An In atom occupying a Cd lattice site in NaCdP (P6<sub>3</sub>mc, hexagonal) (1 in 8) was studied in PW91 (remark: doubtful: the moment doesn't fit the electron count, so bands are partly filled on this k-mesh), where its net spin magnetisation per cell equals 0.556 Bohr magnetons and its largest local spin magnetic moment μ<sub>spin</sub> equals 0.179 Bohr magnetons.
Within PBE, Mg4SnSi3N8 (R3m) is found to have a conduction-band effective mass of 0.22 m0.
Within r2SCAN, a neutral Ga antisite on the In site (site 1 of 4) in In<sub>2</sub>GaP<sub>3</sub> (P3m1, trigonal) (36-atom cell, from the pure elements) is found to have a defect formation enthalpy ΔH<sub>f</sub> of -0.3 eV.
An atomically thin sheet of Tl<sub>2</sub>O (R-3m, rhombohedral) (1 layer) was studied in SevenNet-l3i5+D3(BJ) (machine-learned potential), where its cleavage energy equals 0.4 J/m².